First-principles data

DFT-LDA predicts that Mg3O4Zn (P-6m2) (under 1.5 GPa pressure) has a calculated VBM–CBM gap of 2.55 eV.
DFT (PBEsol) gives Bi2O6PbTi (R3) a calculated VBM–CBM gap of 2.04 eV.
HSE06 hybrid DFT gives AlN2Ti (I41/amd) a calculated VBM–CBM gap of 0.00 eV.
r2SCAN0+SOC predicts that Cd8S6SeTe (Pm) has a calculated VBM–CBM gap of 2.74 eV.